DFT results

Q: What does the study of adsorption in HSE06 (starting from r2SCAN's structures) give for a (010) slab of Cu7Ge2 (P2_1/m)?
A: The ΔE_H* (HSE06) is -0.41 eV, the ΔE_S* (HSE06) is -0.85 eV and the HSE06 adsorption energy of H relative to that of S is 0.44 eV.

Q: What does the study of adsorption in HSE06 (starting from r2SCAN's structures) give for the (010) surface of La2NiHfO6 (P21/c)?
A: The ΔE_H* (HSE06) is -0.07 eV.

Task: estimate the the study of adsorption in HSE06 (starting from r2SCAN's structures) result for a (100) slab of FeCoSi2 (P2_1).
Answer: ΔE_H* (HSE06) -0.63 eV

Q: What does the study of adsorption in HSE06 (starting from r2SCAN's structures) give for a (10-1) slab of NbV5C3 (C2/m)?
A: The ΔE_H* (HSE06) is -1.32 eV.

Q: What does the study of adsorption in HSE06 (starting from r2SCAN's structures) give for a (100) slab of ordered Hf5Ta0.5Nb0.5Si10As2 (P-1)?
A: The ΔE_H* (HSE06) is -0.33 eV, the OH adsorption energy (HSE06) is 0.17 eV and the difference in adsorption energy (H minus OH) at the HSE06 level is -0.50 eV.

Task: estimate the the study of adsorption in HSE06 (starting from r2SCAN+rVV10's structures) result for the (100) surface of Rh2IrS4 (C2/m).
Answer: ΔE_H* (HSE06) -0.93 eV, ΔE_S* (HSE06) -0.68 eV and HSE06 adsorption energy of H relative to that of S -0.26 eV

Task: estimate the the study of adsorption in HSE06 (starting from r2SCAN's structures) result for the (010) surface of KMnS2 (C2/c) (slab: large).
Answer: ΔE_H* (HSE06) -0.32 eV

Q: What does the study of adsorption in HSE06 (starting from r2SCAN's structures) give for the (103) surface of Mg2Nb3N5 (C2/m)?
A: The ΔE_H* (HSE06) is -0.45 eV, the ΔE_Cl* (HSE06) is -1.90 eV and the HSE06 adsorption energy of H relative to that of Cl is 1.44 eV.

Q: What does the study of adsorption in HSE06 (starting from r2SCAN's structures) give for a (210) slab of Ge20Si3 (Pm-3n) (slab: large) (remark: at this coverage)?
A: The ΔE_H* (HSE06) is -0.67 eV.

Q: What does the study of adsorption in HSE06 (starting from r2SCAN's structures) give for the (001) surface of W2AlB2 (Pmmn)?
A: The ΔE_H* (HSE06) is -0.93 eV.

Q: What does the study of adsorption in HSE06 (starting from r2SCAN's structures) give for a (100) slab of Sr3Bi3O7 (P2_1/m) (slab: large)?
A: The ΔE_H* (HSE06) is 0.20 eV.

Q: What does the study of adsorption in HSE06 (starting from r2SCAN's structures) give for a (001) slab of Tb15P14 (I4/m)?
A: The ΔE_H* (HSE06) is -0.88 eV.